First-principles data

[r2SCAN] SrMg9In3 in C2/m: average Sr Bader charge = 1.27 e, average Mg Bader charge = 0.93 e, average In Bader charge = -2.98 e
[r2SCAN+rVV10] KTl3Cl4 in Cmmm: average K Bader charge = 0.85 e, average Tl Bader charge = 0.72 e, average Cl Bader charge = -0.76 e